* TiNiSi4 [F222]: HSE06 lowest optical phonon at the zone centre (negative if imaginary) -44.10 cm⁻¹